Computed values

K<sub>2</sub>TeOF<sub>4</sub> (space group No. 63), P = 3 GPa by DFT (PBE) -> theoretical minimum direct energy gap 4.773 eV
Hg<sub>2</sub>Mn<sub>2</sub>N (space group No. 65) by DFT (PBE) -> average DOS within approximately ±0.4 eV of the Fermi level 0.625 states/eV per atom, maximum atom-resolved spin moment 4.027 μB
Au<sub>5</sub>Cu<sub>3</sub>Sn<sub>8</sub> (space group No. 10) by PET-MAD-S 1.6 (machine-learned potential) -> arithmetic mean of the Voigt and Reuss shear moduli 24.62 GPa, E<sub>VRH</sub> 67.09 GPa, Poisson's ratio (Voigt–Reuss–Hill average) 0.363, longitudinal sound velocity v<sub>l</sub> (polycrystalline) 3.322 km s⁻¹, polycrystalline transverse sound velocity 1.542 km s⁻¹, elastic Debye temperature θ<sub>D</sub> 186.5 K
BaTiO<sub>3</sub> (space group No. 99), with the lattice vectors of PbTiO<sub>3</sub> by PBE0 -> theoretical E<sub>gap</sub> 4.18 eV; vs lab value: unstrained BaTiO3 (tetragonal, P4mm): band gap 3.2 eV (approximate)
NbHf3O8 (space group P2/m) by r2SCAN meta-GGA -> unit-cell parameter a 4.833 angstrom, lattice parameter b 3.164 angstrom, c 9.640 angstrom, calculated density 8.520 g/cc, nearest-neighbor distance averaged over all atoms 2.057 angstrom, lattice parameter β (conventional cell) 90.48 deg
CrWN<sub>2</sub> (space group No. 164), +2% strain along [0001], no Poisson relaxation by DFT (PBEsol) (remark: doubtful) -> average DOS within approximately ±0.2 eV of the Fermi level 0.669 states/eV per atom, Fermi velocity averaged over the Fermi surface 4.577 10⁵ m/s, E<sub>strain</sub> 9.190 meV atom⁻¹, longitudinal stress in uniaxial tension (+) or compression (−) 16.02 GPa
D022 VPd<sub>3</sub> (space group No. 139), (001) plane strained biaxially by +2.4%, remaining dimensions unchanged by DFT (PBE) -> theoretical E<sub>gap</sub> 0.00 eV
Ga5AlP4As2 (space group P3m1), +1.6% uniaxial strain along [11-20], other dimensions held by DFT (PBE) -> theoretical E<sub>gap</sub> 0.46 eV
SrAlSiH (space group No. 156) by rVV10 -> arithmetic mean of the Voigt and Reuss shear moduli 40.07 GPa, E<sub>VRH</sub> 95.66 GPa, elastic stiffness c11 139.2 GPa, elastic stiffness c12 38.09 GPa, elastic stiffness c13 21.56 GPa
LiZnNbO4 (space group P4122), +1.6% uniaxial strain along [001], other dimensions held by vdW-DF-cx -> theoretical E<sub>gap</sub> 2.91 eV
wurtzite ZnS (space group P63mc), started as wurtzite by DFT (PBEsol) (remark: doubtful: it includes the strain energy of another functional's geometry) -> E − E(P63mc, form 1) 1.19 meV atom⁻¹
NiHI (space group No. 194) by DFT (PBE) (remark: doubtful) -> average DOS within approximately ±0.2 eV of the Fermi level 0.457 states/eV per atom
ordered Ga<sub>0.75</sub>Al<sub>0.25</sub>N (space group No. 156) by DFT (PBEsol) -> arithmetic mean of the Voigt and Reuss shear moduli 109.6 GPa, E<sub>VRH</sub> 276.2 GPa, elastic stiffness c11 352.7 GPa, elastic stiffness c12 130.3 GPa, elastic stiffness c13 95.51 GPa
Li<sub>4</sub>YTaO<sub>6</sub> (space group No. 5), +2.4% strain along [100], no Poisson relaxation by r2SCAN meta-GGA -> theoretical E<sub>gap</sub> 4.54 eV
Ag<sub>3</sub>Sb (space group No. 25) by WC -> average DOS within approximately ±0.2 eV of the Fermi level 0.294 states/eV per atom, Fermi velocity averaged over the Fermi surface 8.840 10⁵ m/s
TiSiC2 (space group P3m1) by DFT (PBEsol) (remark: doubtful) -> average electron effective mass 0.26 m_0
GaBP<sub>2</sub> (space group No. 156), (0001) plane strained biaxially by +1.6%, remaining dimensions unchanged by PBE+D3(BJ) (remark: without LO-TO splitting) -> top zone-centre optical mode 701 1/cm
WSeTe (space group No. 164) by PBE+D3(BJ) -> heat of formation -0.28 eV atom⁻¹
ordered CuIn<sub>0.5</sub>Ga<sub>0.5</sub>O<sub>2</sub> (space group No. 164), ε_[0001] = +0.5%, uniaxial by SCAN -> theoretical E<sub>gap</sub> 0.68 eV
Ti5CN4 (space group Immm) by r2SCAN meta-GGA -> average DOS within approximately ±0.2 eV of the Fermi level 0.375 states/eV per atom
IrPdGeSi (space group Pm), -1.2% biaxial strain in the (100) plane by DFT-LDA -> unit-cell parameter a 5.526 angstrom, lattice parameter b 3.483 angstrom, c 6.010 angstrom, calculated density 11.47 g/cc, nearest-neighbor distance averaged over all atoms 2.417 angstrom, shortest Pd–neighbor distance in the first coordination shell 2.409 angstrom
rutile SnO2 (space group P42/mnm) by DFT (PBEsol) -> lowest zone-centre optic mode frequency (negative when imaginary) 104.1 1/cm
AuIn (space group No. 65), P = 6 GPa by DFT (PBE) -> average DOS within approximately ±0.2 eV of the Fermi level 0.260 states/eV per atom
ZnSnCu2O4 (space group I4mm) by r2SCAN meta-GGA -> average DOS within approximately ±0.2 eV of the Fermi level 0.256 states/eV per atom